crystal & symmetry & system & lab value & functional & remark & result \\
\hline
L12 Rh₃Nb & - & - & a = 3.865 Å (L1_2) & DFT (r2SCAN) & - & unit-cell parameter a 3.867 Å \\
bare Cu(100) & - & ordered monolayer of the carboxylic acid C5H10O2 (R-COOH → RCOO* + ½ H2, R = butyl) & - & r²SCAN+rVV10 on rev-vdW-DF2 geometries & this kind of calculation missed its lab check & packing density with the lowest energy per molecule among 3.94, 4.51 and 5.26 3.94 molecules/nm² \\
α-cristobalite SiO2(101) with 4.9 Si-H per nm² & - & recoil ejection of H from the surface, 1.63 nm² slab at 0 K, outermost H launched along the outward normal, 1 bond to substrate Si & - & r²SCAN+rVV10 on r²SCAN geometries & not checked against measurements & unrelaxed removal energy of neutral H (all atoms fixed) 4.30 eV \\
In-La co-doped wurtzite AlN with 8.33% In and 8.33% La on the cation sites & - & stress-free, Al₄₀In₄La₄N₄₈ SQS supercell, one configuration & - & DFT (PBEsol) & - & static relative permittivity ε_r normal to c at constant strain 10.46; ε_∥(0) for E ∥ c at fixed strain 12.23 \\
amorphous 2:1:1 indium-gallium-zinc oxide & - & O atom (bonded to 3 In at 2.05 to 2.13 Å), defect-free quenched configuration #6 & - & DFT (r2SCAN) & such values missed their lab check; a learned potential made the glass & NQCC C_Q for ¹⁷O 4.54 MHz; η (EFG) 0.22 \\
clean (0001) facet of Co & - & reaction CoCp2 → Co(C5H5)* + C5H5* (CoCp2 = bis(cyclopentadienyl)cobalt) at a full inhibitor layer of aniline (bound by aniline → C6H6N* + ½ H2; 2.0 per nm²), cell footprint 1.47 nm² & - & optB88-vdW//r²SCAN+rVV10 & not checked against measurements; a surface atom is drawn up, over an unknown barrier; from a constrained structure, not a true saddle; its electronic state is in doubt; the true top may be higher & transition-state energy relative to the adsorbed state 2.87 eV \\
SiI* ⟶ I* + Si* dissociation on the Si-terminated (10-12) facet of TaSi₂ & - & - & - & harmonic transition-state theory on optB88-vdW//rev-vdW-DF2 & the same calculation in rev-vdW-DF2 missed its lab check on barriers; the surface itself rearranges; the saddle is mainly another motion than the bond's breaking & log10 of the reverse reaction rate per site in s⁻¹ at unit coverages and 300 °C 5.3 \\
TiO₂ crystallized in the anatase phase & - & epitaxial (001) film, +3% in-plane biaxial strain, P41212 symmetry & - & r²SCAN+rVV10 & not checked against measurements & E(strained) − E(stress-free) 58.4 meV per formula unit; ⟨σ_∥⟩ (tension positive) 8.4 GPa \\
amorphous In-Ga-Zn oxide (In:Ga:Zn = 1:3:2) & - & O atom (neighbours Ga at 1.91 Å (which has 5 O), Zn at 1.94 Å (4 O), Zn at 2.07 Å (4 O), Zn at 2.22 Å (4 O); 3.93 Å from the defect) at an O vacancy (charge 0; the missing O was bonded to 3 In and 1 Ga; nearest metals Ga at 1.7 Å, In at 2.2 Å, In at 2.5 Å, In at 2.6 Å and Zn at 3.1 Å), 1 eV broadening, energy scale calibrated to ZnO's measured peak & - & LAK with a full core hole on r²SCAN geometries & such values missed their lab check; a learned potential made the glass & O K-edge onset energy (σ = 0.25 Mb) 532.28 eV; centre of gravity of the oxygen K-edge X-ray absorption spectrum over 528–548 eV 538.50 eV; O K-edge XAS peak position (1st of 2 peaks) 534.6 eV; position of the 2nd of 2 oxygen K-edge absorption peaks 544.1 eV \\
180° domain wall of (010) orientation in ZrO₂ in its polar orthorhombic Pca2_1 structure & - & with the tetragonal pattern reversed and the polar layers shifted by half a cell, at -1% biaxial strain across the polar axis & - & r²SCAN+rVV10 & not checked against measurements & calculated electronic band gap (of a single domain, on the supercell's k-mesh) 4.4 eV; calculated electronic band gap (with the walls, on the supercell's k-mesh) 3.9 eV; valence band maximum referenced to the monodomain VBM 0.41 eV; conduction band edge energy referenced to the single-domain conduction band edge -0.11 eV \\
4H-silicon carbide & - & V_Si–N_C pair, 4H polytype, charge -1, spin 1, on the hexagonal site of C and the quasi-cubic site of Si, about Cs symmetry, nucleus: C with 3 Si at 1.82 to 1.83 Å, 3.31 Å from the atom with the most spin & - & r²SCAN on HSE06 geometries & - & net spin within the atom's Voronoi cell 0.475 electrons \\
cleavage of the Si–C bond in Si(CH₃)₃-CH₃, a molecular model of low-k organosilicate glass, by the OH⁻ ion in water & - & 3 more waters included explicitly, 1 mol dm⁻³ etchant, proceeds directly with no adduct & - & ωB97M-V/SMD//B3LYP-D4 & this method missed its lab check; the change with temperature is unreliable; B3LYP-D4 and ωB97M-V disagree, so the saddle may be misplaced & effective activation Gibbs energy at 80 °C (maximum rise above the lowest preceding minimum, reactants included) 181.8 kJ/mol; log10 of the Eyring rate constant per bond (s⁻¹) at 80 °C and 1 M etchant -14.0 \\
dissociation of adsorbed CH₃C(CH)CH₂ into CH₃C(C)CH₂* and H* on Al-terminated RuAl(100) & - & - & - & harmonic transition-state theory on optB88-vdW//rev-vdW-DF2 & the same calculation in rev-vdW-DF2 missed its lab check on barriers & log10(k_f/s⁻¹) at 200 °C 2.3; log10(k_f/s⁻¹) at 300 °C 4.2; log10(k_f/s⁻¹) at 400 °C 5.4; log10 of the reverse reaction rate per site in s⁻¹ at unit coverages and 300 °C 6.8 \\
Ba2Mg17 & R-3m & r2SCAN structure & - & r²SCAN + Boltzmann transport with a constant mean free path & this method missed its lab check; the bands' parts of the mean Hall coefficient nearly cancel, so unequal scattering could change even its sign & ordinary Hall coefficient R_0 at 295 K in a weak field parallel to a (negative for electron-like carriers) 4.44 ×10⁻¹⁰ m³/C; low-field ordinary R_H (295 K, H ∥ c) 4.74 ×10⁻¹⁰ m³/C; directionally averaged low-field Hall coefficient R_0 at T = 295 K 4.54 ×10⁻¹⁰ m³/C \\
CuAu-ordered Ga₀.₅Al₀.₅As & P-4m2 & Zr_Al, ordered structure, atoms exchanged with the bulk elements & - & hybrid DFT (HSE06) & a hybrid suits this metal reservoir poorly; not checked against measurements & defect formation enthalpy with the Fermi energy at midgap 0.94 eV; energetically most favorable charge state, Fermi level halfway between VBM and CBM 1 e; formation energy at the VBM for charge state +1 0.02 eV; formation energy at the VBM for charge state 0 1.23 eV \\
amorphous HfO₂ surface with an OH density of 6.7 nm⁻² & - & reaction O-H* + HfCp(NMe2)3 → O-Hf(C5H5)(NMe2)2* + HNMe2 (HfCp(NMe2)3 = (cyclopentadienyl)tris(dimethylamido)hafnium) at a full inhibitor layer of trimethoxy(propyl)silane (bound by Si(nPr)(OMe)3 + H* → SiC5H13O2* + CH4O; 2.5 per nm²), less one molecule per cell,, cell footprint 1.19 nm² & - & HSE06-D3(BJ)//r²SCAN+rVV10 & not checked against measurements; one patch of a glass that a learned potential made & transition-state level, with the zero of energy at the separated reactants 0.49 eV; transition-state energy relative to the adsorbed state 1.62 eV; inhibitor-induced shift in transition-state energy (inhibited minus uninhibited surface, each at its best site) 2.23 eV; reaction energy from the separated reactants to the adsorbed products -0.26 eV; reaction energy to the fully separated products, referenced to the separated reactants -0.41 eV \\